DFT results

* MgZnCl4 (P-4m2), Li substituting for Mg, 1 in 4: r2SCAN+D3(BJ) net spin moment of the cell 0.999 μB, largest spin moment on one atom 0.123 μB
* HfZr3O8 (Amm2), Y(Zr) (site 2 of 2), on 1 of 6 sublattice sites: GGA-PBEsol net spin moment of the cell 0.965 μB, largest spin moment on one atom 0.077 μB
* GeSi2 (P3m1), As(Si) (next to 4 Si), on 1 of 16 sublattice sites: GGA-PBEsol (remark: doubtful: the moment doesn't fit the electron count, so bands are partly filled on this k-mesh) net spin moment of the cell 0.555 μB, largest spin moment on one atom 0.029 μB
* zinc-blende CdSe, Ag(Cd), on 1 of 16 sublattice sites: r²SCAN (remark: doubtful) net spin moment of the cell 0.241 μB, largest spin moment on one atom 0.032 μB
* Na2TiMoO6 (R3), Bi(Ti), on 1 of 4 sublattice sites: optB86b-vdW (remark: doubtful) net spin moment of the cell 0.418 μB, largest spin moment on one atom 0.060 μB
* Bi2TeI (R-3m), Br substituting for Te, 12.5% Br: PBE+D3(BJ) (remark: doubtful: the moment doesn't fit the electron count, so bands are partly filled on this k-mesh) net spin moment of the cell 0.553 μB, largest spin moment on one atom 0.045 μB
* Mo2S3Te (P3m1), neutral V(S) (site 2 of 3), cell size N_atoms = 24: GGA-PBEsol net spin moment of the cell 0.000 μB, largest spin moment on one atom 0.000 μB
* rhombohedral LaGaO3, neutral V(La), cell size N_atoms = 30: GGA-PBEsol net spin moment of the cell 3 μB, largest spin moment on one atom 0.380 μB
* InN, C(N), 5.56% C doping: revPBE+D3(BJ) (remark: doubtful: the moment doesn't fit the electron count, so bands are partly filled on this k-mesh) net spin moment of the cell 0.820 μB, largest spin moment on one atom 0.266 μB
* RbLiO (P63/mmc), Ni substituting for Li, 1 in 8: DFT-LDA net spin moment of the cell 1 μB, largest spin moment on one atom 0.806 μB
* M'-type YTaO4, H(O) (3-fold site), on 1 of 16 sublattice sites: r²SCAN net spin moment of the cell 1 μB, largest spin moment on one atom 0.614 μB
* paraelectric SbSI (Pnma), Ge(Sb), on 1 of 8 sublattice sites: r2SCAN+rVV10 net spin moment of the cell 1 μB, largest spin moment on one atom 0.227 μB